First-principles data

| Compound | Symmetry | Method | Result | experiment |
|---|---|---|---|---|
| GeHTe | P-1 | r2SCAN+rVV10 | electron effective mass m* (in-plane) 0.094 m_e; me* (DOS) 0.42 m_e; CB effective density of states at 300 K 6.9e+18 cm⁻³; energy of the next conduction band above the lowest one 0.41 eV; effective mass of holes 0.33 m_e; in-plane hole effective mass 0.22 m_e | - |
| germanium monotelluride | Pnma | r2SCAN+rVV10 | electron effective mass m* (in-plane) 1.4 m_e; me* (DOS) 0.79 m_e; CB effective density of states at 300 K 1.8e+19 cm⁻³; energy of the next conduction band above the lowest one 1.21 eV; effective mass of holes 0.25 m_e; in-plane hole effective mass 0.18 m_e | GeTe (R3m): hole mass 0.3 m_e (2e+20 carriers per cm³, density-of-states) |
| C9H4FeN2O4 | P21/c | r2SCAN+rVV10 | electron effective mass m* (in-plane) 9.6 m_e; me* (DOS) 10 m_e; CB effective density of states at 300 K 8.1e+20 cm⁻³; energy difference from the first conduction band to the next with the same spin 0.00 eV; hole DOS effective mass 21 m_e; effective density of states in the valence band at 300 K 2.4e+21 cm⁻³ | - |
| K2(NH3)H2 | Cm | r2SCAN+rVV10 | electron effective mass m* (in-plane) 1.4 m_e; me* (DOS) 2.0 m_e; CB effective density of states at 300 K 7e+19 cm⁻³; energy of the next conduction band above the lowest one 1.51 eV; effective mass of holes 1.9 m_e; in-plane hole effective mass 1.6 m_e | - |
| O7STeTh | P21/c | r2SCAN+rVV10 | electron effective mass m* (in-plane) 5.3 m_e; me* (DOS) 9.2 m_e; CB effective density of states at 300 K 7e+20 cm⁻³; energy of the next conduction band above the lowest one 0.00 eV; effective mass of holes 8.2 m_e; in-plane hole effective mass 9.7 m_e | - |
| C6H4N4O3Zn | P21/c | r2SCAN+rVV10 | electron effective mass m* (in-plane) 16 m_e; me* (DOS) 9.8 m_e; CB effective density of states at 300 K 7.7e+20 cm⁻³; energy of the next conduction band above the lowest one 0.00 eV; effective mass of holes 12 m_e; in-plane hole effective mass 14 m_e | - |
| silver lead bromide (AgPb5Br12) | C2/m | r2SCAN+rVV10 | electron effective mass m* (in-plane) 18 m_e; me* (DOS) 8.3 m_e; CB effective density of states at 300 K 6e+20 cm⁻³; energy difference from the first conduction band to the next with the same spin 2.34 eV; effective mass of holes 11 m_e; in-plane hole effective mass 8.6 m_e | - |
| Cl2MgO2Pb2 | C2/m | r2SCAN+rVV10 | electron effective mass m* (in-plane) 0.35 m_e; me* (DOS) 0.76 m_e; CB effective density of states at 300 K 1.7e+19 cm⁻³; energy of the next conduction band above the lowest one 0.67 eV; effective mass of holes 2.4 m_e; in-plane hole effective mass 3.4 m_e | - |
| Co2(SeO3)Cl2 | P21/m | r2SCAN+U+rVV10 | electron effective mass m* (in-plane) 15 m_e; me* (DOS) 17 m_e; CB effective density of states at 300 K 1.8e+21 cm⁻³; energy difference from the first conduction band to the next with the same spin 0.00 eV; effective mass of holes 14 m_e; in-plane hole effective mass 14 m_e | - |
| scandium plutonium bromide (Sc2PuBr6) | C2/m | r2SCAN+rVV10 | electron effective mass m* (in-plane) 7.4 m_e; me* (DOS) 14 m_e; CB effective density of states at 300 K 1.3e+21 cm⁻³; energy difference from the first conduction band to the next with the same spin 0.00 eV; effective mass of holes 2.3 m_e; in-plane hole effective mass 3.3 m_e | - |
| PuSe2IBr | P-1 | r2SCAN+rVV10 | electron effective mass m* (in-plane) 28 m_e; me* (DOS) 15 m_e; CB effective density of states at 300 K 1.4e+21 cm⁻³; energy difference from the first conduction band to the next with the same spin 0.00 eV; effective mass of holes 19 m_e; in-plane hole effective mass 14 m_e | - |
| Br2ISc | C2/m | r2SCAN+rVV10 | electron effective mass m* (in-plane) 1.7 m_e; me* (DOS) 1.9 m_e; CB effective density of states at 300 K 6.6e+19 cm⁻³; energy of the next conduction band above the lowest one 0.04 eV; effective mass of holes 1.4 m_e; in-plane hole effective mass 1.4 m_e | - |
| C13H11CoNO6 | P-1 | r2SCAN+rVV10 | electron effective mass m* (in-plane) 18 m_e; me* (DOS) 11 m_e; CB effective density of states at 300 K 9e+20 cm⁻³; energy difference from the first conduction band to the next with the same spin 0.01 eV; exchange splitting between the conduction band minima of the two spin channels 0.27 eV; hole DOS effective mass 11 m_e | - |
| Br4Gd3NpO4 | Amm2 | r2SCAN+rVV10 | electron effective mass m* (in-plane) 3.6 m_e; me* (DOS) 3.4 m_e; CB effective density of states at 300 K 1.6e+20 cm⁻³; energy difference from the first conduction band to the next with the same spin 0.04 eV; hole DOS effective mass 20 m_e; effective density of states in the valence band at 300 K 2.2e+21 cm⁻³ | - |
| sodium silver bromide (NaAgBr4) | P21/c | r2SCAN+rVV10 | electron effective mass m* (in-plane) 1.4 m_e; me* (DOS) 1.3 m_e; CB effective density of states at 300 K 3.7e+19 cm⁻³; energy of the next conduction band above the lowest one 0.49 eV; effective mass of holes 2.7 m_e; in-plane hole effective mass 4.0 m_e | - |
| C7H7BF3KO | Pca21 | r2SCAN+rVV10 | electron effective mass m* (in-plane) 2.9 m_e; me* (DOS) 3.4 m_e; CB effective density of states at 300 K 1.6e+20 cm⁻³; energy of the next conduction band above the lowest one 0.05 eV; in-plane hole effective mass 40 m_e; hole DOS effective mass 19 m_e | - |